DFT results

TlY2CsTe4 [P-6m2], +2.4% isotropic strain within the (0001) plane by HSE06 → strain perpendicular to the (0001) plane -1.647 %
AgAlHfSe4 [I-4] by PBEsol (remark: doubtful) → harmonic mean of the directional hole effective masses 1.242 mₑ
Ba2CuInO3S [P4/nmm] by MACE-MPA-0 (machine-learned potential) → atomic volume 18 Å^3/atom
ordered SnS0.2Se0.8 [C2/m] by r2SCAN → atomic volume 27 Å^3/atom
Al2Ga2NSb3 [P3m1] by HSE06 → calculated E_gap 0.0 eV
SnAgCa4N2 [Amm2], uniaxially strained by -1.2% along [001] by r2SCAN-L → N(E) within ~0.2 eV of EF 0.261 states/eV per atom
Pd3CaGe [Imma] by PBEsol → bulk modulus B0 100 GPa
carbon ditelluride [P4_2/mnm] by HSE06+D3 → atomic volume 40 Å^3/atom